Simulation summary

HSE06 gives triclinic Ba2GaLaSe5 in P-1, No. 2 a calculated band gap of 2.5 eV.

r²SCAN+rVV10 predicts that rhombohedral Au3CsNa2Sb2 in R-3m, No. 166 has a calculated band gap of 0.4 eV.